First-principles data

## hydroxylated anatase TiO$_2$(001) at a terminal OH coverage of 4.7 nm⁻², surface Ti atom (bonded to 6 O; 1.5 Å below the adsorbate-free surface's top heavy atom) beside intact adsorbed trisilylamine, coverage 0.78 per nm²
r2SCAN on r2SCAN+rVV10 geometries results
remark: the real surface's full reconstruction is left out
Bader atomic charge q(Ti) in the electronic ground state: 2.33 e

## bare TiN(100) surface, Ti atom (in Cl2Ti; bonded to 2 Cl, and to N of the surface) of the adsorbed product of the step TiCl3* → TiCl2* + Cl* (earlier: TiCl4 dissociates at its bond to Cl), coverage 0.86 per nm²
r2SCAN on r2SCAN+rVV10 geometries results
remark: the product may have lower forms
Bader atomic charge q(Ti) in the electronic ground state: 1.28 e
Q$_{Bader}$ of Ti (final state, incl. core-hole charge): 1.02 e
screening electrons gained by the adsorbate with the core hole (Bader count, which overstates charge transfer): 1.21